Calculated properties

Crystal  Space group  Case  Method  Result
WCs$_2$O$_2$S$_2$  C2/c  -0.75% biaxial strain in the (001) plane  PBEsol  wavenumber of the lowest-lying optical phonon at the Brillouin zone centre (negative if imaginary) 23.88 cm-1; ⟨ε$_∞$⟩ 3.368; directionally averaged long-wavelength refractive index 1.835
ZrTe$_2$S$_6$  C2/m  -  PET-OMat-S+D3(BJ) (machine-learned potential)  wavenumber of the lowest-lying optical phonon at the Brillouin zone centre (negative if imaginary) 44.87 cm-1
HgCd$_2$Mg$_2$Te$_5$  R3m  at 3 GPa  r2SCAN  wavenumber of the lowest-lying optical phonon at the Brillouin zone centre (negative if imaginary) 15.70 cm-1
Zn$_2$HgCdS$_4$  R3m  -  r2SCAN  wavenumber of the lowest-lying optical phonon at the Brillouin zone centre (negative if imaginary) 24.71 cm-1; in-plane (⊥ c) lattice thermal conductivity at 300 K 2.094 W m⁻¹ K⁻¹
GeSi$_7$C$_2$  R3m  at 6 GPa  PBEsol  wavenumber of the lowest-lying optical phonon at the Brillouin zone centre (negative if imaginary) 62.43 cm-1
CdPbF6  R-3  -  r2SCAN  wavenumber of the lowest-lying optical phonon at the Brillouin zone centre (negative if imaginary) 91.57 cm-1; ⟨ε$_∞$⟩ 2.519; directionally averaged long-wavelength refractive index 1.587; birefringence Δn (n$_e$ − n$_o$) 0.033
MoNi5  Cmmm  -  r2SCAN  wavenumber of the lowest-lying optical phonon at the Brillouin zone centre (negative if imaginary) 168.3 cm-1
InB$_3$P$_4$  P$\bar{4}$m2  -  PBEsol  wavenumber of the lowest-lying optical phonon at the Brillouin zone centre (negative if imaginary) 69.23 cm-1